Simulation summary

formula	space group	case	theory	work function Φ [eV]
In<sub>3</sub>MgSr	I-4m2, No. 119	(100) surface, 9.3 Å thick layer	DFT (r2SCAN)	3.66